Calculated properties

[DFT (r2SCAN)] indium gallium oxide (amorphous, 1 In per 5 Ga), Ga atom (bonded to 4 O; 3.32 Å from the defect) at interstitial H (charge +1; as a hydroxyl; nearest metals Ga at 2.4 Å, Ga at 2.5 Å, In at 2.5 Å, Ga at 2.7 Å and Ga at 3.3 Å) (remark: such values missed their lab check; a learned potential made the glass; the sign means little, as η is near 1): quadrupole coupling C_Q of ⁷¹Ga = 15.8 MHz, field-gradient asymmetry η = 0.98
[RPBE on PBEsol geometries] hexagonal Zr (zirconium) (space group P6₃/mmc), H interstitial at a prismatic ⟨a⟩ edge dislocation, b = 1/3⟨11-20⟩, line direction [0001], slip plane (11̄00), one defect per 10.2 Å of dislocation line (remark: the same calculation in r2SCAN missed its lab check in other metals): binding energy to the dislocation (positive if they attract) = 0.20 eV
[DFT (PBEsol)] cubic Ir (iridium) (space group Fm3̄m), manganese as a solute on the (111) face, unreconstructed stepped (332) surface, 12.5 Å wide terraces, close-packed B steps with triangular microfacets, one first-layer Ir at the terrace center replaced by Mn every 8.1 Å parallel to the step: magnetic moment of Mn = 3.3 μB
[DFT (PBEsol)] Si(100)-(2×1) surface made up of H–Si–Si–NH₂ dimers with all NH₂ groups on one side of the row, band of the rock of NH2 bonded to Hf and Si (mixed with the twist of NH2 bonded to Hf and Si; one mode per cell) at the reacting site after the step N-H* + Hf(NEtMe)4 → N-Hf(NEtMe)3* + HNEtMe, 1.2 nm² surface cell (remark: not checked against measurements; the product may have lower forms; rough, from few k-points): infrared intensity (per cell, summed over both in-plane directions) = 59 km/mol
[RPBE//rev-vdW-DF2] the reaction AlClI2* → AlI2* + Cl* on Al-terminated Ni2Al3(10-11) (remark: this method puts whole depositions too far uphill): reaction energy (each species adsorbed separately) = -0.06 eV
[hybrid DFT (HSE06)] monoclinic hafnium oxide (space group P2₁/c), vanadium-on-Hf substitution, charge +2, spin 1/2, about C1 symmetry, nucleus: Hf with 7 O at 2.02 to 2.25 Å, 2.2 Å from the atom with the most spin (remark: hardly checked against measurements for such a metal; a lower, rearranged state exists; the isotropic part lacks core polarization): principal ¹⁷⁷Hf hyperfine value (smallest in size) = -12.1 MHz, principal ¹⁷⁷Hf hyperfine value (middle in size) = -13.5 MHz, principal ¹⁷⁷Hf hyperfine value (largest in size) = -15.1 MHz
[B3LYP-D4/C-PCM] third transition state in the aqueous cleavage of the Si-C bond of SiF3-CH2Si(OH)3 (a cluster model of SiC or SiCO) by F⁻, 3 further explicit waters, etchant at 1 mol/L, associative path; at this point: Si-C breaks and H transfer: Si-C distance (bond to the leaving group) = 2.151 Å, magnitude of the imaginary frequency = 1450 cm-1
[TASK on r2SCAN geometries] Te-doped AlSb (F-43m, 6.25% of Sb sites substituted, 1.1×10²¹ cm⁻³), neutral dopants in a periodic supercell, lattice constants fixed at the undoped r2SCAN+rVV10 values, without SOC (remark: not checked against measurements): band velocity relative to the undoped band's (corrected for the array's band folding, at the Fermi surface) = 0.99, spectral weight kept by the unfolded band (at the Fermi surface) = 90 %, share of the band on Te (at the Fermi surface) = 6.5 %, share of the band on the replaced atom before doping (at the Fermi surface) = 3.5 %
[harmonic transition-state theory on r2SCAN+rVV10//rev-vdW-DF2] surface dissociation step Hf(NH₃)I₃* + * → Hf(NH₂)I₃* + H* on Hf/N-terminated HfN(100) (remark: the same calculation in rev-vdW-DF2 missed its lab check on barriers; the barrier may be too low, as DFT didn't follow the whole path): log10 of the forward rate constant in s⁻¹ (200 °C) = 10.2, log10 of the forward rate constant in s⁻¹ (300 °C) = 10.5, log10 of the forward rate constant in s⁻¹ (400 °C) = 10.8, log10 of the backward rate constant in s⁻¹ (300 °C, per site at unit coverages) = -7.4
[hybrid DFT (HSE06)] triclinic ordered GeSe₀.₂₅S₀.₇₅ (space group P1̄), Oᵢ center, alloy with an ordered atomic arrangement (remark: a further charge may be stable; a lower state may be missing; this method missed its lab check): highest stable charge = 0.00 e, lowest stable charge = -2 e
[r2SCAN+rVV10] dicobalt hexacarbonyl tert-butylacetylene adsorbed on a free monolayer of WS2, molecular adsorption, coverage 0.72 nm⁻²: deformation energy of the surface = 0.00 eV, deformation energy of the adsorbate = 0.01 eV, interaction energy of the deformed adsorbate and surface = -0.75 eV, nonlocal dispersion term of the adsorption energy = -0.66 eV
[LAK on r2SCAN geometries] Sn-doped diamond (Fd-3m) with [Sn] = 1.4×10²¹ cm⁻³ (0.781 at.% on C sites), periodic charge-neutral doping, pristine r2SCAN lattice constants, SOC not included (remark: not checked against measurements): shift on doping of the lowest level into which the conduction band edge splits = -0.025 eV, spectral weight of the lowest level into which the conduction band edge splits = 69 %, shift on doping of the second-lowest level into which the conduction band edge splits = 0.018 eV, spectral weight of the second-lowest level into which the conduction band edge splits = 27 %